We ran rev-vdW-DF2//r2SCAN+rVV10 on the reaction O-[C3H9Si]* + Ta(NMe2)5 → O-Ta(NMe2)4* + [C3H9Si]NMe2 (Ta(NMe2)5 = pentakis(dimethylamido)tantalum) at a full inhibitor layer of (dimethylamino)trimethylsilane (bound by SiMe3(NMe2) + H* → SiC3H9* + C2H7N; 0.7 per nm²) on methyl-functionalized amorphous SiO2 (model of SiOCH) with 2.8 Si-CH3/nm² and 1.4 OH/nm² (lateral cell area: 1.45 nm²) (remark: not checked against measurements; a higher saddle may lie on the way; from a constrained structure, not a true saddle; one patch of a glass that a learned potential made; the slab may have a lower form) and found that its transition-state energy relative to the separated reactants is 1.98 eV and its Ea from the adsorbed state is 2.68 eV.